{"compound": "monoclinic K2Li2ThS4", "space_group": "C2/m, no. 12", "method": "SevenNet-l3i5 (machine-learned potential)", "G_Hill [GPa]": 12.65, "Hill Young's modulus EH [GPa]": 33.07, "Poisson's ratio (Hill)": 0.307, "longitudinal acoustic velocity (polycrystalline average) [km s⁻¹]": 3.679, "S-wave velocity of the polycrystalline material [km s⁻¹]": 1.940, "Debye temperature derived from elastic moduli [K]": 221.3}
{"compound": "rhombohedral tantalum diselenide (TaSe2)", "space_group": "R-3m, no. 166", "system": "under biaxial strain of +1% in the (0001) plane", "method": "r2SCAN+D3(BJ)", "lowest zone-center optical phonon frequency (negative if imaginary) [cm^-1]": 150.2}